## strontium nickel palladium arsenide (Sr2NiPd3As4) [P-4m2]
r²SCAN results
ε″ (interband, 0.5 eV): 77
ε″ (interband, 0.75 eV): 41
ε″ (interband, 1 eV): 36
ε″ (interband, 1.25 eV): 23
ε″ (interband, 1.5 eV): 12
ε″ (interband, 2 eV): 8.1